DFT results

2H-stannic sulfide, (0001) plane strained biaxially by -1%
functional: optB86b-vdW
V/N: 22.7 Å^3/atom

C1 Mo1 N2 Nb2 (space group P-6m2)
functional: r²SCAN
V/N: 10.8 Å^3/atom